Computed values

Formula, Space group, Case, Method, Result
O6Sn2Zr, "P-31m, No. 162", 119Sn nuclear gamma resonance (NGR) spectrum, r²SCAN, isomer shift (IS) at the Sn site relative to CaSnO3 or SnO2 0.13 mm/s; Mössbauer quadrupole splitting of tin -0.38 mm/s; electric field gradient V_zz at Sn 4.59 ×10²¹ V/m²; quadrupole asymmetry parameter for tin 0.00
AgCuF6Zn, "P-31c, No. 163", -, r²SCAN, formation enthalpy -1.9 eV per atom
Np3Rb4S10, "I4/mmm, No. 139", -, r2SCAN+rVV10, DOS at the Fermi level 0.38 per eV per atom
Ir6MgSi4, "P-6m2, No. 187", -, r²SCAN, atomic volume 14 A^3/atom
Ga3IrRh2, "P4/mmm, No. 123", -, r²SCAN, formation enthalpy -0.6 eV per atom
Br2I2K2Sn, "C2/m, No. 12", -, r2SCAN+rVV10, conduction-band effective mass 0.56 m₀
PrAuSn, P63mc, -, r²SCAN, λ_dip (reflectance) 390 nm; dip reflectance 44 %
Pt2Y2Zn15, "R-3m, No. 166", -, r²SCAN, ρλ figure of merit along the worst transport axis 19.2 ×10⁻¹⁶ Ω m²
Ba2Bi2SY2, "I4/mmm, No. 139", -, r2SCAN+rVV10, plasma frequency 2.36 eV; r.m.s. Fermi speed 3.03 ×10⁵ m/s; bulk resistivity × electron mean free path 29.4 ×10⁻¹⁶ Ω m²; lowest plasma frequency ω_p 1.74 eV; largest principal value of ω_p 2.62 eV; resistivity–mean free path product along the best axis 24.9 ×10⁻¹⁶ Ω m²
CaMgZn2O4, I-42m, -, r2SCAN + SOC, valence-band spin splitting 0.00 meV; conduction-electron spin splitting 0.00 meV
InNSc2, "P63/mmc, No. 194", -, r²SCAN, "optical dielectric constant (real part, 633 nm) 1.3; imaginary relative permittivity (2nk) at 633 nm 14"
GeRuSe, "Pmn21, No. 31", -, HSE06, theoretical band gap E_g 1.1 eV
AgFrGeO3, "C2/m, No. 12", -, r²SCAN, shortest Ge–O bond length 1.73 Å; shortest Ag–O bond length 2.06 Å; shortest Fr–O bond length 3.08 Å
TaV2Ru, F-43m, -, r²SCAN, 400–700 nm absorption cross section per volume of a sphere in water in the small-particle limit 10 μm²/μm³; 700–1350 nm absorption cross section per volume of a sphere in water in the small-particle limit 3.3 μm²/μm³
YSc3Al8, R3m, -, r²SCAN, "optical dielectric constant (real part, 633 nm) -0.21; imaginary relative permittivity (2nk) at 633 nm 40"
C7H6F2, "P21/c, No. 14", -, r2SCAN+rVV10, theoretical band gap E_g 4.5 eV
Se6Sn5Sr, "C2/m, No. 12", 119Sn nuclear gamma resonance (NGR) spectrum, r2SCAN+rVV10, ⟨δ⟩ relative to CaSnO3 or SnO2 3.78 mm/s
C31H26N2O4S2, "P1, No. 1", -, r2SCAN+rVV10, atomic volume 9 A^3/atom
Rb2Ce2USe6, C2/m, -, r2SCAN+rVV10 shifted to the HSE06 gap, refractive index at 589 nm normal to the ab plane 2.00; index of refraction for b-polarized light (589 nm) 2.21; index of refraction for a-polarized light (589 nm) 2.23
AgGaP2O7, P21/c, -, r²SCAN, m_e* (8° from [101]) 0.48 m₀; electron effective mass along [10−1] 0.52 m₀; b-axis electron effective mass 0.52 m₀
Cu6TiGeS8, F-43m, -, r²SCAN, interband imaginary permittivity ε″ at 0.5 eV 14; interband imaginary permittivity ε″ at 0.75 eV 14; interband imaginary permittivity ε″ at 1 eV 2.9; interband imaginary permittivity ε″ at 1.25 eV 1.9; interband imaginary permittivity ε″ at 1.5 eV 3.3; interband imaginary permittivity ε″ at 2 eV 5.9
Hf3ScSi4, "Pm, No. 6", -, r²SCAN, bulk elastic modulus 145 GPa
AsPd2Y5, "I4/mcm, No. 140", -, r²SCAN, Y 4d PDOS per atom integrated over occupied states 2.0; band center ε_4d − E_F of occupied Y states -1.90 eV; Pd 4d PDOS per atom integrated over occupied states 9.2; band center ε_4d − E_F of occupied Pd states -3.67 eV; As 4s PDOS per atom integrated over occupied states 1.6; band center ε_4s − E_F of occupied As states -11.16 eV
BaCa2MoN4, "Pmn21, No. 31", -, HSE06, theoretical band gap E_g 3.5 eV
BaCdPSbYb, "Cmc21, No. 36", 121Sb nuclear gamma resonance (NGR) spectrum, r2SCAN+rVV10, isomeric shift of Sb referred to InSb 0.99 mm/s; signed quadrupole coupling constant (QCC) of Sb 7.63 mm/s; electric field gradient V_zz at Sb -17.4 ×10²¹ V/m²; quadrupole asymmetry parameter for antimony 0.13
INaO3, "Pnma, No. 62", -, r²SCAN, bandgap pressure coefficient α_P -24.3 meV/GPa; theoretical volume deformation potential of the band gap a_V 0.81 eV; theoretical hydrostatic deformation potential of the lowest direct gap (dE/d ln V) 0.91 eV; bulk modulus 33.3 GPa
AlAs6Nb3O24, "R3, No. 146", -, HSE06, theoretical band gap E_g 4.9 eV
Ir2La3PdSn3, "P-62m, No. 189", -, r²SCAN, interband imaginary permittivity ε″ at 3 eV 18; interband imaginary permittivity ε″ at 5 eV 9.6
V2RhIr, Amm2, -, r²SCAN, magnitude of the spin contribution to the vanadium magnetic moment in the presence of SOC 0.36 μB
F6GaLa, "Fm-3m, No. 225", -, r²SCAN, second-order elastic constant C11 209 GPa; second-order elastic constant C12 22.7 GPa; second-order elastic constant C44 11.1 GPa
KRaBiTeO6, P4/nmm, -, r2SCAN shifted to the HSE06 gap + SOC, real part of the refractive index at 589 nm with the electric field perpendicular to c 2.25; c-axis refractive index at 589 nm 2.23
As2CaNi4, "P42/mnm, No. 136", -, r²SCAN, Ni 3d PDOS per atom integrated over occupied states 8.9; band center ε_3d − E_F of occupied Ni states -1.94 eV; As 4s PDOS per atom integrated over occupied states 1.7; band center ε_4s − E_F of occupied As states -12.24 eV; As 4p PDOS per atom integrated over occupied states 4.1; band center ε_4p − E_F of occupied As states -4.51 eV